MgCd2ZnS4 (space group P3m1) / DFT-PBEsol / compression modulus: 63 GPa
BiIn (space group F-43m), (110)-oriented surface, 4.7 Å film / DFT-PBEsol / ionisation energy: 4.43 eV